Simulation summary

Formula & Symmetry & Theory & Long-wavelength index of refraction & High-frequency relative permittivity & n at 589 nm & Double refraction at long wavelengths & Birefringence at a wavelength of 589 nm & ν_d \\
\hline
NaSeH & R3m & r2SCAN shifted to the HSE06 gap & 1.92 & 3.67 & 1.99 & 0.030 & 0.010 & 17 \\
SrMnGe₂S₆ & C2/c & r2SCAN+rVV10 shifted to the HSE06 gap & 2.35 & 5.52 & 2.52 & 0.081 & 0.113 & 8.1 \\